Calculated properties

| Compound | Space group | Theory | Mass per unit volume [g cm⁻³] | Mean nearest-neighbour distance [Å] | a [Å] | Lattice parameter b [Å] | Unit-cell parameter c [Å] | Mean distance between the chromium site and the 2 closest atoms [Å] |
|---|---|---|---|---|---|---|---|---|
| ClCrN2Zr | F222, no. 22 | GGA-PBEsol | 4.605 | 2.035 | 5.021 | 5.087 | 11.67 | 1.864 |